First-principles data

Within GGA-PBEsol, InGa5BP7 (R3m) is found to have an atomic volume of 19.6 Å³ per atom.
CaIrGeSn (#36) (at 2 GPa) was studied in r²SCAN, where its N(E) within ~0.2 eV of E$_F$ equals 0.345 states/eV per atom.
Within r2SCAN+D3(BJ), C$_{10}$H$_6$N$_2$O$_4$ (#2) (at 3 GPa) (remark: without LO-TO splitting) is found to have a highest-frequency Γ mode without LO–TO splitting of 3307 cm^-1.
Within PET-OMat-S (machine-learned potential), CaAuSb (P63mc) is found to have a VRH shear modulus G of 24.02 GPa, a Young's modulus E in the Hill approximation of 61.29 GPa, a C$_{11}$ of 114.9 GPa, a C$_{12}$ of 64.17 GPa, a C$_{13}$ of 26.07 GPa and a C$_{33}$ of 37.24 GPa.
Within HISS, B2 CoGa (Pm-3m) (at 5 GPa) is found to have a computed energy band gap of 0.00 eV.
Within HSE, HfFeBC (#129) (remark: not the ground state; doubtful: it includes the strain energy of another functional's geometry) is found to have a formation energy from the elements of -0.46 eV/atom.
Mg$_2$ZnO$_3$ (#11) was studied in r2SCAN0, where its computed direct band gap equals 5.605 eV.
Within WC, Ag$_9$NTe$_3$ (#221) is found to have a computed energy band gap of 0.00 eV.
Ti$_4$CrC$_2$N$_3$ (#107) was studied in GGA-PBEsol (remark: not the ground state), where its formation energy from the elements equals -1.30 eV/atom.
Within r²SCAN, Fe$_2$Co$_2$In (#166) is found to have an atomic volume of 13.1 Å³ per atom.
Within PET-OMat-S (machine-learned potential), IrNi$_3$Ag$_4$ (#160) is found to have a VRH shear modulus G of 49.21 GPa, a Young's modulus E in the Hill approximation of 132.6 GPa, a C$_{11}$ of 245.2 GPa, a C$_{12}$ of 119.6 GPa, a C$_{13}$ of 90.66 GPa and a C$_{33}$ of 218.1 GPa.
SrSc2HfO6 (R-3) was studied in r²SCAN (remark: doubtful), where its hole effective mass m$_h$* harmonically averaged over directions equals 2.890 m₀.
Within SevenNet-l3i5 (machine-learned potential), Ru$_3$RhCo$_6$ (#156) (+4.5% uniaxial strain along [1-100], other dimensions held) is found to have a total energy per atom referenced to zero strain of 23.73 meV per atom and a uniaxial normal stress (compression negative) of 12.79 GPa.
Ga$_4$NP$_2$As (#156) (P3m1 order with 30% unlike pairs) was studied in GGA-PBEsol, where its atomic volume equals 18.4 Å³ per atom.
PbCdSnTe3 (P3m1) (+3.6% biaxial strain in the (0001) plane) was studied in PET-OMat-S (machine-learned potential), where its total energy per atom referenced to zero strain equals 12.76 meV per atom and its direction-averaged in-plane stress σ$_{ip}$ (positive for tension) equals 1.739 GPa.
Within DFT-LDA, MnIr5Al4 (P4/mmm) is found to have a N(E) within ~0.2 eV of E$_F$ of 0.277 states/eV per atom, a DOS spin polarization near E$_F$ of 56.76 % and a largest local spin magnetic moment μ$_{spin}$ of 3.503 μB.